HSE06 with r2SCAN's spin-orbit shift run on MoSSe/WTe₂ van der Waals heterostructure finished: computed band gap of WTe₂ = 1.139 eV, computed band gap of MoSSe = 1.938 eV
HSE06 with r2SCAN's spin-orbit shift run on WSeS/MoS₂ van der Waals heterostructure finished: computed band gap of MoS₂ = 2.074 eV, computed band gap of WSeS = 1.904 eV
HSE06 with r2SCAN's spin-orbit shift run on WSi₂N₄/SnSb₂Te₄ van der Waals heterostructure finished: computed band gap of SnSb₂Te₄ = 0.585 eV, computed band gap of WSi₂N₄ = 2.730 eV
HSE06 with r2SCAN's spin-orbit shift run on ZrSeS/SnS₂ van der Waals heterostructure finished: computed band gap of SnS₂ = 2.457 eV, computed band gap of ZrSeS = 1.376 eV
HSE06 with r2SCAN's spin-orbit shift run on GaTe/SnS₂ van der Waals heterostructure finished: computed band gap of SnS₂ = 2.457 eV, computed band gap of GaTe = 2.105 eV
HSE06 with r2SCAN's spin-orbit shift run on MoSeS/MoS₂ van der Waals heterostructure finished: computed band gap of MoS₂ = 2.074 eV, computed band gap of MoSeS = 1.938 eV
HSE06 with r2SCAN's spin-orbit shift run on HfSSe/WTeS van der Waals heterostructure finished: computed band gap of WTeS = 1.649 eV, computed band gap of HfSSe = 1.411 eV
HSE06 with r2SCAN's spin-orbit shift run on SnS₂/GeI₂ van der Waals heterostructure finished: computed band gap of GeI₂ = 2.665 eV, computed band gap of SnS₂ = 2.457 eV
HSE06 with r2SCAN's spin-orbit shift run on HfSeS/HfSSe van der Waals heterostructure finished: computed band gap of HfSSe = 1.411 eV, computed band gap of HfSeS = 1.411 eV
HSE06 with r2SCAN's spin-orbit shift run on SnS/MoTeSe van der Waals heterostructure finished: computed band gap of MoTeSe = 1.592 eV, computed band gap of SnS = 2.126 eV
HSE06 with r2SCAN's spin-orbit shift run on ZnPS3 on InSe finished: computed band gap of InSe = 2.388 eV, computed band gap of ZnPS₃ = 3.430 eV
HSE06 with r2SCAN's spin-orbit shift run on W₀.₂₅Mo₀.₇₅Te₂/InSe van der Waals heterostructure finished: computed band gap of InSe = 2.388 eV, computed band gap of W0.25Mo0.75Te2 = 1.328 eV
HSE06 with r2SCAN's spin-orbit shift run on In2Se3-oct/GeS van der Waals heterostructure (remark: unreliable, as it has next to no gap) finished: computed band gap of GeS = 2.380 eV, computed band gap of In₂Se₃-oct = 1.504 eV
HSE06 with r2SCAN's spin-orbit shift run on In2Se3-tet/GaSe van der Waals heterostructure finished: computed band gap of GaSe = 2.983 eV, computed band gap of In₂Se₃-tet = 1.504 eV
HSE06 with r2SCAN's spin-orbit shift run on WS₂/WSe₂ van der Waals heterostructure finished: computed band gap of WSe₂ = 1.720 eV, computed band gap of WS₂ = 2.044 eV
HSE06 with r2SCAN's spin-orbit shift run on W₀.₅Mo₀.₅S₂/MoS₂ van der Waals heterostructure finished: computed band gap of MoS₂ = 2.074 eV, computed band gap of W0.5Mo0.5S2 = 2.051 eV
HSE06 with r2SCAN's spin-orbit shift run on WSeTe on MgAl2Se4 finished: computed band gap of MgAl₂Se₄ = 2.101 eV, computed band gap of WSeTe = 1.493 eV
HSE06 with r2SCAN's spin-orbit shift run on WS2 on Sb2Te3 finished: computed band gap of Sb₂Te₃ = 0.718 eV, computed band gap of WS₂ = 2.044 eV
HSE06 with r2SCAN's spin-orbit shift run on ZrSSe/GaTe van der Waals heterostructure finished: computed band gap of GaTe = 2.105 eV, computed band gap of ZrSSe = 1.376 eV
HSE06 with r2SCAN's spin-orbit shift run on WTeS/PtSeS van der Waals heterostructure finished: computed band gap of PtSeS = 2.111 eV, computed band gap of WTeS = 1.649 eV
HSE06 with r2SCAN's spin-orbit shift run on PdS₂/HfS₂ van der Waals heterostructure finished: computed band gap of HfS₂ = 2.007 eV, computed band gap of PdS₂ = 2.214 eV
HSE06 with r2SCAN's spin-orbit shift run on phosphorene/W₀.₅Mo₀.₅Se₂ van der Waals heterostructure finished: computed band gap of W0.5Mo0.5Se2 = 1.759 eV, computed band gap of phosphorene = 1.554 eV
HSE06 with r2SCAN's spin-orbit shift run on GaS/ZrNBr van der Waals heterostructure finished: computed band gap of ZrNBr = 2.579 eV, computed band gap of GaS = 3.297 eV
HSE06 with r2SCAN's spin-orbit shift run on W₀.₅Mo₀.₅S₂/MoTe₂ van der Waals heterostructure finished: computed band gap of MoTe₂ = 1.367 eV, computed band gap of W0.5Mo0.5S2 = 2.051 eV